Simulation summary

BEEF-vdW on rescaled rev-vdW-DF2 geometries gives O at a subsurface interstitial site of Pt(111) (the most weakly bound atom of an adsorbed layer of 4.2 O atoms/nm² (2 per cell), with the others left on the surface, most stable site 2.15 to 4.3 Å deep) (remark: the same calculation in rev-vdW-DF2 missed its lab check on pure metals) an energy relative to O on the surface of 2.19 eV.